Simulation summary

1. amorphous InGaZnO4 (cooled at 3 K/ps), 12 non-hydroxyl O atoms (those within 4 Å of the defect) at interstitial H (charge -1; as a hydroxyl; nearest metals In at 2.5 Å, Zn at 2.6 Å, In at 2.6 Å, Ga at 2.8 Å and Zn at 2.8 Å): r2SCAN meta-GGA (remark: not checked against measurements; a learned potential made the glass; it may ionize in a larger cell; metals trap two of the electrons, and in HSE06 such forms are almost never as stable as charge +1; without the cell's charged background, about 0.2 eV higher per unit of positive charge) mean initial-state chemical shift in O 1s binding energy with respect to the same sites in the defect-free host -0.05 eV